First-principles data

Calculations on interstitial H2 in amorphous Ga-Zn-O (Ga:Zn = 2:1) (mean over near-void sites) with r²SCAN + transition-state theory (remark: a learned potential made the glass; not checked against measurements) yield a log10 of the lowest-energy-barrier H2 hop rate per second at 100 °C (charge 0) of 1.7 and a log10 of the lowest-energy-barrier H2 hop rate per second at 250 °C (charge 0) of 4.6. With HISS + transition-state theory with r²SCAN prefactors, we obtain for Cl on O's site in amorphous InGaZnO4 of low density (5.53 g/cm³) (mean over sites) (remark: a learned potential made the glass; not checked against measurements; a lower hop is often missed; one hop doesn't show how mobile it is) a log10 of the lowest-barrier hop rate per second, charge +1, Cl moving to another site, at 100 °C of -1.5, a log10 of the lowest-barrier hop rate per second, charge +1, Cl moving to another site, at 250 °C of 2.7 and a log10 of the lowest-barrier hop rate per second, charge +1, Cl moving to another site, at 400 °C of 5.0. Calculations on an O vacancy holding one H in amorphous In-Sn oxide (In:Sn = 5:1) (mean over sites) with r²SCAN + transition-state theory (remark: a learned potential made the glass; not checked against measurements; in r2SCAN it would probably ionise first at most sites) yield a base-10 logarithm of the transition-state-theory rate (per second) of the lowest-barrier H hop between metal neighbors, q = +1, 100 °C of -10.0, a base-10 logarithm of the transition-state-theory rate (per second) of the lowest-barrier H hop between metal neighbors, q = +1, 250 °C of -3.3 and a base-10 logarithm of the transition-state-theory rate (per second) of the lowest-barrier H hop between metal neighbors, q = +1, 400 °C of 0.3. Calculations on a substitutional H on an O site in amorphous gallium zinc oxide (Ga/Zn = 1/5) (site mean) with r²SCAN + transition-state theory (remark: a learned potential made the glass; not checked against measurements) yield a log10(rate/s⁻¹) at T = 100 °C, hydroxyl formation from H bound to metal, lowest-barrier hop, defect charge +1 of -3.1 and a log10(rate/s⁻¹) at T = 250 °C, hydroxyl formation from H bound to metal, lowest-barrier hop, defect charge +1 of 1.5. With r²SCAN + transition-state theory, we obtain for a N2 molecule at an interstitial site in amorphous InGaZnO with an In:Ga:Zn ratio of 1:2:1 (mean over near-void sites) (remark: a learned potential made the glass; not checked against measurements; a lower hop is often missed; one hop doesn't show how mobile it is) a log10 of the lowest-energy-barrier N2 hop rate per second at 100 °C (charge 0) of -15.3, a log10 of the lowest-energy-barrier N2 hop rate per second at 250 °C (charge 0) of -7.4 and a log10 of the lowest-energy-barrier N2 hop rate per second at 400 °C (charge 0) of -3.0. Calculations on a-In-Ga-Zn-O (In:Ga:Zn = 2:1:2) containing an O_i defect (site mean) with r²SCAN + transition-state theory (remark: a learned potential made the glass; not checked against measurements; it may sooner change its charge at most sites; a lower hop is often missed) yield a log10 of the per-second rate at which the O–O bond moves to another pair of O by its lowest-barrier path, charge state 0, at 100 °C of -0.7, a log10 of the per-second rate at which the O–O bond moves to another pair of O by its lowest-barrier path, charge state 0, at 250 °C of 3.3 and a log10 of the per-second rate at which the O–O bond moves to another pair of O by its lowest-barrier path, charge state 0, at 400 °C of 5.5. Calculations on a substitutional H on an O site in amorphous gallium zinc oxide (Ga/Zn = 5/1) (site mean) with HSE06 + transition-state theory with r²SCAN prefactors (remark: a learned potential made the glass; not checked against measurements) yield a base-10 logarithm of the transition-state-theory rate (per second) of the lowest-barrier H hop between metal neighbors, q = +1, 250 °C of -1.4 and a base-10 logarithm of the transition-state-theory rate (per second) of the lowest-barrier H hop between metal neighbors, q = +1, 400 °C of 1.8.